Calculated properties

Calculations on Pb3GeSn2S2Se4 (Amm2) with DFT (PBEsol) yield a Γ-point frequency of the computational cell's topmost phonon branch of 210.5 cm^-1. Calculations on Zr3SeS (Cmcm) with rVV10 yield a bulk elastic modulus of 70 GPa. With DFT (PBEsol), we obtain for InB4N4P (R3m) an electronic DOS in a window of about ±0.2 eV centered on the Fermi energy of 0.166 states/eV per atom. Calculations on SnIn2Rh2 (P-3m1) (under biaxial strain of +1.5% in the (0001) plane) with HSEsol yield a computed bandgap of 0.00 eV.